Computed values

| compound | system | theory | remark | nuclear quadrupole coupling constant C_Q of ¹⁷O [MHz] |
|---|---|---|---|---|
| amorphous oxide with a metal composition of In:Ga:Zn = 4:2:3 | O atom (bonded to 3 In and 1 Zn; 3.58 Å from the defect) at an O vacancy (charge 0; the missing O was bonded to 1 In, 1 Ga and 2 Zn; nearest metals Ga at 1.5 Å, Zn at 1.7 Å, Zn at 2.1 Å, In at 2.4 Å and Zn at 3.4 Å) | HSE06 on r²SCAN geometries | such values missed their lab check; a learned potential made the glass | -2.35 |